ordered Hf₀.₂Ti₀.₈W (space group P4/mmm) | r2SCAN+D3(BJ)+SOC | E_f 0.15 eV per atom
C₁₆H₄F₆P₂O₂ (space group P1̄) | rVV10 | average volume per atom 11.8 Å³/atom
C₁₂H₄F₄At₂O₂ (space group P1̄) | optPBE-vdW | average volume per atom 14.5 Å³/atom
Ni4Au2CuAgPb8 (space group C2/m), at 3 GPa | r2SCAN+SOC | average volume per atom 20.4 Å³/atom